First-principles data

formula  case  method  pull-back force on Al at 86.51 fs [eV/Å]  pull-back force on Al at 106.32 fs [eV/Å]  pull-back force on Al at 123.97 fs [eV/Å]  pull-back force on Al at 147.08 fs [eV/Å]
(110)-oriented aluminum with 4.4 × 10¹⁴ chlorine atoms/cm² added to its bare surface  recoil ejection of Al from the surface, Al kicked along the outward surface normal with 10.26 eV, bonded by 7 Al-Al and 2 Al-Cl bonds, 2.12 Å beneath the topmost atom, 0.90 nm² supercell, T = 0 K, single trajectory  r²SCAN molecular dynamics  0.16  0.28  0.38  0.39